Calculated properties

[rev-vdW-DF2] NH₃ on Co(0001): d(N_ads–Co_surf), shortest = 2.08 Å, length of the N–H bond in the adsorbed state = 1.02 Å